Q: What does r2SCAN give for ZrTc2 [P63/mmc]?
A: The mean absorption of a small sphere in water from 700 to 1350 nm is 2.7 μm² per μm³ and the mean absorption of a small sphere in water from 400 to 700 nm is 9.5 μm² per μm³.

Task: estimate the r²SCAN+rVV10, for the best-conducting or the mean polarisation result for ThSbTe [P4/nmm].
Answer: energy of the lowest plasmon for the best-conducting or the mean polarisation 16.07 eV

Task: estimate the r2SCAN result for BePt3Li3B [P-6].
Answer: phonon-limited resistivity at 300 K along the best direction in r2SCAN 20.26 μΩ cm, ratio of the highest to the lowest resistivity by direction in r2SCAN 1.07, phonon-limited resistivity at 77 K by Ziman's formula in r2SCAN 3.29 μΩ cm, rise of the phonon-limited resistivity with temperature at 300 K 0.393 % per K, Drude lifetime of the electrons at 300 K in r2SCAN 10.5 fs and plasma energy in r2SCAN 4.69 eV

Task: estimate the r2SCAN result for AgB2 [P6/mmm].
Answer: formation energy 0.52 eV/atom